Simulation summary

According to LAK on r2SCAN geometries, an O atom (bonded to 2 In and 2 Ga; 3.98 Å from the defect) at interstitial H (charge -1; as a hydroxyl; nearest metals Ga at 2.3 Å, In at 2.6 Å, In at 2.7 Å, Ga at 2.7 Å and Ga at 2.7 Å) in indium gallium oxide (amorphous, 1 In per 1 Ga) (remark: such values missed their lab check; a learned potential made the glass; metals trap two of the electrons, and in HSE06 such forms are almost never as stable as charge +1; includes a lasting rearrangement of the glass) has a NQCC C_Q for ¹⁷O of -1.74 MHz.
At the rev-vdW-DF2 level, the band of the bend of OH bonded to Si (one mode per cell) at the reacting site before the step O-H* + SiMe3(NMe2) → O-SiMe3* + HNMe2 on amorphous SiO2 after drying (1.4 free OH/nm², with strained, exposed Si) (cell area 1.5 nm²) (remark: such values missed their lab check in r2SCAN+rVV10; one small patch, and a learned potential made the glass) shows a harmonic wavenumber of 835 cm-1.
According to DFT (LDA), double-layer WSi2N4 with no interlayer rotation and AbBcBbA BcCaCcB stacking order (at 8 GPa vertical pressure, sites listed from the bottom up, capitals for anions) (remark: not checked against measurements) has an interlayer distance between facing atomic planes of 2.542 Å, a potential step ΔV (upper minus lower vacuum) of 399.5 mV, an interlayer shear mode of rigid layers of 27.5 cm-1, a layer-breathing phonon frequency with the layers treated as rigid of 52.3 cm-1 and a ΔV (electrostatic potential averaged over atomic sites, top layer − bottom layer) of 389.2 mV.
At the r2SCAN+rVV10 level, the band of the antisymmetric deformation of GeH3 bonded to Ge (4 modes per cell) at the reacting site after the step Ge2H6(g) → GeH3* + GeH3* (at the two atoms of one dimer (bare Ge and bare Ge)) on Si(001)-2×1 with adsorbed H on all spectator sites (cell area 2.4 nm²) (remark: not checked against measurements; the product may have lower forms) shows an infrared intensity per cell for polarization perpendicular to the surface of 5.5 km/mol.
At the HISS level, the oxygen vacancy near the interface between amorphous Al2O3 and ZnO(11-20) (5.5 Å into the ZnO from interface 1, at a site bonded to 4 Zn, Fermi level at the VBM of ZnO, against O2 molecules) (remark: one site in one model; not checked against measurements) shows a formation energy (q = +2) of -0.07 eV, a formation energy (q = +1) of 2.40 eV and a formation energy (q = 0) of 4.39 eV.
At the HISS + transition-state theory with r2SCAN prefactors level, interstitial H in amorphous In-Sn oxide (In:Sn = 9:1) (remark: a learned potential made the glass; the activation energy is too high, to judge by measurements on In-Ga-Zn oxides) shows a sample-to-sample spread (σ) of the diffusion activation energy E_a, q = +1, over 100–400 °C of 0.25 eV.
According to DFT-HSE06, Cd on C's site in Si2CN4 (Aea2) (with the pure elements as reservoirs) (remark: not checked against measurements) has a defect formation energy at mid-gap of 3.75 eV, a thermodynamically stable charge state at E_F = E_VBM + E_g/2 of 0.00 e, a defect formation energy at the valence band maximum (q = +4) of -0.30 eV, a defect formation energy at the valence band maximum (q = +3) of -0.04 eV, a defect formation energy at the valence band maximum (q = +2) of 0.87 eV and a defect formation energy at the valence band maximum (q = +1) of 2.17 eV.
According to RPBE//rev-vdW-DF2, the reaction Ru(hfac)2(CO)2* → Ru(CF3C(O)CC(CF3)O)(hfac)(CO)2* + H* on Ru(0001) precovered with 5.0 O per nm² (1.59 nm² cell, hfac: hexafluoroacetylacetonate) (remark: the barrier may be too high, as the path starts above the reactants' lowest state; the reactant is unbound in this method, so this means little) has an E_a from the adsorbed reactant of 2.39 eV.
At the DFT-r2SCAN level, O at the symmetric Σ9 (221)[1-10] tilt GB in Ir (fcc) (Ir-site substitution, solute areal density 1.13 nm⁻²) shows a closest O-Ir approach of 2.02 Å, a Bader-analysis charge state of the oxygen solute (negative = electrons gained) of -0.82 e and a solute-induced expansion normal to the boundary (relative to the clean boundary) of -0.01 Å.
According to harmonic transition-state theory on RPBE//rev-vdW-DF2, the reaction Al(iPr-amd)(CH3)* → Al(iPr-amd)* + CH3* on Al-terminated Ni2Al3(10-11) (iPr-amd: N,N'-diisopropylacetamidinate) (remark: a much lower path may exist) has a log10 k_f(200 °C) in s⁻¹ of 10.8, a log10 k_f(300 °C) in s⁻¹ of 11.4, a log10 k_f(400 °C) in s⁻¹ of 11.9 and a log10 k_b (s⁻¹ per site, unit coverages) at 300 °C of 13.1.
According to PBE0-D3(BJ)//ωB97X-D3(BJ), the ligand redistribution NbH2Cl3(g) + BH3(g) → NbH3Cl2(g) + BH2Cl(g) (remark: not checked against measurements) has a H(products) − H(reactants) at 298 K of 28.2 kJ mol⁻¹.
At the DFT-r2SCAN level, diffusion of the Cu self-interstitial along the coincidence interface of Al-terminated θ-CuAl2(001) with Ta-terminated WC-type TaN(0001) (surface cell ratio 3:15, misorientation 15°, ε1 = 0.1% and ε2 = -3.7% in TaN) (remark: this method missed its lab check; an idealized interface) shows a segregation energy of the defect from the CuAl2 lattice interior (negative = trapped at the boundary) of -1.45 eV.
According to RPBE, diffusion of the Ir vacancy along the coincidence interface of IrAl(110) with O-terminated α-quartz SiO2(0001) (surface cell ratio 10:6, misorientation 0°, ε1 = 1.4% and ε2 = -0.6% in SiO2) (remark: the same calculation in r2SCAN missed its lab check; an idealized interface) has a segregation energy of the defect from the IrAl lattice interior (negative = trapped at the boundary) of -0.27 eV.
According to optB86b-vdW on r2SCAN geometries, dissolved Ga in TiSi (Pnma) (rich limits set by the pure elements or spontaneous vacancies, ignoring other compounds) (remark: the same calculation in r2SCAN missed its lab check) has an equilibrium activation energy for diffusion by the Si vacancy mechanism, relative to its most stable site (Ti-rich limit) of 4.06 eV and a Q (V_Si mechanism, equilibrium, Si-rich, from the most stable site) of 5.60 eV.
According to DFT-r2SCAN, an isolated Ni atom dissolved in a-SiOₓ of composition x = 1.75 (average of the lowest-energy sites of the cells) (remark: not checked against measurements; the glass is a bond-switching model) has a (+2/+1) thermodynamic transition level above the valence band edge of 0.05 eV, a (+1/0) thermodynamic transition level above the valence band edge of 1.55 eV and a (0/-1) thermodynamic transition level above the valence band edge of 3.74 eV.
At the DFT-HSE06 level, hafnium-site lanthanum next to hafnium-site tungsten in HZO (HfZrO4) (No. 7) (atomically ordered alloy, global-minimum geometry for each charge state q) (remark: the supercell may bias an open shell's anisotropy; not checked against measurements) shows a change in charged-state formation energy at E_F = VBM, q = -1, hydrostatic ΔV/V = -1.5% of 248 meV, a change in charged-state formation energy at E_F = VBM, q = -1, hydrostatic ΔV/V = +1.5% of -233 meV, an E_form(ε_biax = -2%) − E_form(ε_biax = 0), (001) plane, q = -1, E_F = E_V of 383 meV, an E_form(ε_biax = +2%) − E_form(ε_biax = 0), (001) plane, q = -1, E_F = E_V of -372 meV, a formation energy change ΔE_form at the VBM for defect charge -1 (uniaxial stress ∥ [100], -1% strain) of 36 meV and a formation energy change ΔE_form at the VBM for defect charge -1 (uniaxial stress ∥ [100], +1% strain) of -38 meV.